Simulation summary

Y single atom on suspended monolayer h-BN containing a four-atom vacancy cluster (B + 3 nearest neighbours) (adatom at its binding site) was studied in r²SCAN+rVV10 (remark: this method missed its lab check), where its distance from the sheet's mid-plane equals 0.75 Å. Within r²SCAN+rVV10, single Co atom on freestanding graphene with a divacancy reconstructed into three pentagons and three heptagons (adatom at its binding site) (remark: this method missed its lab check) is found to have a distance from the sheet's mid-plane of 1.72 Å. one W atom adsorbed on 2% biaxially tensile-strained free-standing pristine graphene (adatom at its binding site) was studied in r²SCAN+rVV10 (remark: this method missed its lab check), where its distance from the sheet's mid-plane equals 2.29 Å. an isolated Y atom on unsupported graphene with a divacancy whose rim has 4 C sites occupied by N (adatom at its binding site) was studied in r²SCAN+rVV10 (remark: this method missed its lab check), where its distance from the sheet's mid-plane equals 1.11 Å. Within r²SCAN+rVV10, one Mo atom adsorbed on 2% biaxially tensile-strained free-standing pristine graphene (at the saddle point for penetration through the sheet) is found to have a distance from the sheet's mid-plane of 0.30 Å, a Bader charge of Mo of 1.51 e, a Hirshfeld moment of Mo of 0.67 μB, a net spin moment of 0 μB, a shortest Mo-C distance of 1.93 Å and a deformation energy of the sheet of 13.01 eV. single zinc atom on free-standing graphene with a V6 hexavacancy (one ring) (adatom at its binding site) was studied in r²SCAN+rVV10 (remark: this method missed its lab check), where its distance from the sheet's mid-plane equals 0.00 Å. single Ir atom on free-standing ML 1H-WSe2 with one empty Se column (adatom at its binding site) was studied in r²SCAN+rVV10 (remark: this method missed its lab check), where its distance from the sheet's mid-plane equals 1.84 Å. one Ru atom on free-standing graphene with a four-atom vacancy (one C plus its three nearest neighbours removed) whose 6 rim atoms each carry one H (adatom at its binding site) was studied in r²SCAN+rVV10 (remark: this method missed its lab check), where its distance from the sheet's mid-plane equals 1.27 Å.